Computed values

## Ni6Ga4AlIn (space group I4/mmm)
MACE-MPA-0 (machine-learned potential) results
formation energy per atom: -0.35 eV atom⁻¹